At the PBEsol level, monoclinic CdZn3S4 [Cm] shows a mean distance d_avg of the 4 nearest atoms from the S site of 2.376 Å.